Q: What does DFT (LDA) give for the (100) surface of TiRh5Zn2 in I4/mmm (5.9 Å film)?
A: The work function Φ is 4.86 eV.

Q: What does DFT (PBEsol) give for a slab cut parallel to the (010) plane of manganese tetraboride (MnB$_4$) (about 11 Å thick)?
A: The work function Φ is 5.86 eV.

Q: What does r2SCAN+SOC give for the (10-10) face of Pd$_2$Bi in P-62m, hexagonal (13.3 Å film)?
A: The work function Φ is 4.37 eV.

Q: What does DFT (LDA) give for the (100) face of Au$_3$InSb$_2$ in I4/mmm, tetragonal (4.0 Å film) (remark: doubtful)?
A: The work function Φ is 4.85 eV.

Q: What does DFT (r2SCAN) give for the (11-20) face of Fe$_5$Si in P-3m1, trigonal (7.9 Å film)?
A: The work function Φ is 4.85 eV.

Task: estimate the DFT (LDA) result for the (100) face of In$_2$Te in C2/m, monoclinic (12.5 Å film).
Answer: work function Φ 4.16 eV

Q: What does DFT (PBEsol) give for the (110) face of ordered Mg$_{0.5}$Zn$_{0.5}$Ag in Fm-3m, cubic (9.0 Å film)?
A: The work function Φ is 4.36 eV.

Task: estimate the DFT (PBEsol) result for the (001) face of Ba$_3$Au$_4$Cu$_2$ in C2/m, monoclinic (8.7 Å film).
Answer: work function Φ 2.97 eV

Q: What does DFT (PBEsol) give for a slab cut parallel to the (001) plane of TiGa$_2$ (about 12 Å thick, with Al for the outermost Ga)?
A: The work function Φ is 4.21 eV.

Task: estimate the BEEF-vdW result for the (110) face of Ti$_4$WCo$_3$ in P4/mmm, tetragonal (6.4 Å film).
Answer: work function Φ 4.46 eV

Task: estimate the DFT (PBEsol) result for the (010) face of TaW$_3$Mo$_4$ in Immm, orthorhombic (4.5 Å film).
Answer: work function Φ 4.58 eV

Q: What does hybrid DFT (HSE06) give for the (11-20) surface of LaYNi4Sn2 in P-6m2 (8.7 Å film)?
A: The work function Φ is 3.83 eV.

Q: What does PBEsol+SOC give for the (101) face of UCuSb$_2$ in P4/nmm, tetragonal (7.8 Å film)?
A: The work function Φ is 4.39 eV.

Q: What does DFT (LDA) give for a slab cut parallel to the (001) plane of HfNb$_6$Mo$_2$ (about 9 Å thick (on the ordered crystal's own axes), with Ta for the outermost Nb)?
A: The work function Φ is 3.41 eV.

Task: estimate the DFT (PBEsol) result for the (001) surface of MgRuO4 in P21/c (10.0 Å film).
Answer: work function Φ 5.45 eV

Task: estimate the DFT (r2SCAN) result for the (110) face of MgAu$_2$Sn in Fm-3m, cubic (4.8 Å film).
Answer: work function Φ 4.17 eV

Task: estimate the DFT (PBEsol) result for the (100) face of V$_8$W in I4/mmm, tetragonal (8.9 Å film).
Answer: work function Φ 3.87 eV

Q: What does DFT (r2SCAN) give for a 2D slab of ordered Zr$_{0.5}$Ti$_{0.5}$SeTe in Pm, monoclinic (1 layer)?
A: The work function Φ is 5.13 eV.

Task: estimate the hybrid DFT (HSE06) result for the (010) face of Sr$_3$In$_4$Al$_2$ in C2/m, monoclinic (7.3 Å film).
Answer: work function Φ 3.53 eV

Task: estimate the MS-B86bl result for the (111) surface of Fe3As in Pm-3m (6.2 Å film).
Answer: work function Φ 4.30 eV

Task: estimate the DFT (r2SCAN) result for the (001) face of ordered RuGe$_{0.5}$Si$_{0.5}$ in P2$_1$, monoclinic (14.3 Å film).
Answer: work function Φ 4.58 eV

Task: estimate the DFT (r2SCAN) result for the (100) face of CaPt$_2$Ga$_2$ in P4/nmm, tetragonal (4.1 Å film).
Answer: work function Φ 3.76 eV

Task: estimate the TM result for the (100) face of Rh$_8$Pt in I4/mmm, tetragonal (8.1 Å film).
Answer: work function Φ 4.49 eV

Task: estimate the DFT (PBEsol) result for the (100) face of SrPtAl$_2$Si in I4mm, tetragonal (8.4 Å film).
Answer: work function Φ 3.87 eV